Computed values

InGa2AlSb4 [R3m]; HISS+SOC; computed direct band gap 0.517 eV; harmonic mean of the directional hole effective masses 0.102 m_e